Simulation summary

- Au (gold) (No. 225), interstitial B diffusion, highest-energy TS for 3D migration, B neighbors: 4 Au: DFT-r2SCAN vibrational energy ħω of B in the fixed host (lower of two modes across the path) 73 meV, vibrational energy ħω of B in the fixed host (higher of two modes across the path) 73 meV
- Ta2N (ditantalum nitride) (No. 162), B(i) defect, alternative low-energy site, B kicks out a host N atom and occupies its site, coordinated by 6 Ta and 1 N, 0.13 Å from the nearest ideal N position, with host N displaced off-lattice: DFT-r2SCAN vibrational energy ħω of B in the fixed host (lowest of three modes) 90 meV, vibrational energy ħω of B in the fixed host (middle of three modes) 90 meV, vibrational energy ħω of B in the fixed host (highest of three modes) 95 meV